First-principles data

* Mo5 Ta1 (No. 123): r2SCAN resistivity times mean free path, ρλ (along c) 8.113 10⁻¹⁶ Ω m²
* Au1 Ba1 Mg1 (No. 129): r2SCAN resistivity times mean free path, ρλ (along c) 25.14 10⁻¹⁶ Ω m²
* Al4 Cu1 Si1 (No. 166): r2SCAN resistivity times mean free path, ρλ (along c) 21.32 10⁻¹⁶ Ω m²
* ordered Sr₁.₅Ca₀.₅Cu (No. 123): r2SCAN resistivity times mean free path, ρλ (along c) 17.73 10⁻¹⁶ Ω m²